* surface reaction HCOOH(ads) → HCO(ads) + OH(ads) on CH2CHCH2-covered Rh(111) (3.0 CH2CHCH2 per nm²), 1.01 nm² cell: r2SCAN+rVV10//rev-vdW-DF2 (remark: not checked against measurements; the slab's lower magnetic state isn't used) reaction energy with each species adsorbed separately -0.41 eV
* amorphous TiO2 with 4.1 OH per nm², reaction O-H* + Hf(NMe2)4 → O-Hf(NMe2)3* + HNMe2 (Hf(NMe2)4 = tetrakis(dimethylamido)hafnium) at a full inhibitor layer of pyridine (bound by pyridine + H* → C5H6N*; 1.4 per nm²), 1.46 nm² cell: rev-vdW-DF2//r2SCAN+rVV10 (remark: not checked against measurements; includes a rearrangement of the surface; one patch of a glass that a learned potential made; the reference layer relaxed to a lower form) reaction energy from the separated reactants to the adsorbed products -1.93 eV, ΔEr for non-interacting reactants going to non-interacting products -1.29 eV
* elementary step AlHI2* → AlI2* + H* at the Al/Ir-terminated (110) surface of IrAl: r2SCAN+rVV10//rev-vdW-DF2 (remark: this method puts whole depositions too far uphill; a bond is so stretched that an adsorbate may be little more than its pieces) reaction energy with each species adsorbed separately -0.11 eV
* bond scission of adsorbed CH2C(C)CH that gives CH2C(C)C* and H* on ruthenium (10-15): optB88-vdW//rev-vdW-DF2 (remark: not checked against measurements) reaction energy with each species adsorbed separately -0.01 eV